First-principles data

When the band of the antisymmetric O-C stretch of CH bonded to two O (one mode per cell) at the reacting site after the step O-HfCl3* + HCOOH → O-HfCl2(O2CH)* + HCl (earlier: HfCl4 binds at O-H and loses Cl as HCl) on (101)-oriented alpha-cristobalite SiO2 with 4.9 Q3 Si-OH surface sites per nm² (computational cell 1.6 nm² in area) is calculated with rev-vdW-DF2 (remark: such values missed their lab check in r2SCAN+rVV10; the product may have lower forms), the harmonic wavenumber is 1541 1/cm.